formula & system & functional & remark & ¹⁷O quadrupolar coupling constant C_Q [MHz] \\
\hline
amorphous InGaZnO$_{4}$ & O atom (bonded to 4 Zn; 3.76 Å from the defect) at interstitial H (charge +1; as a hydroxyl; nearest metals Zn at 2.4 Å, In at 2.7 Å, In at 2.9 Å, Zn at 2.9 Å and In at 2.9 Å) & LAK on r²SCAN geometries & such values missed their lab check; a learned potential made the glass; includes a lasting rearrangement of the glass & 4.66 \\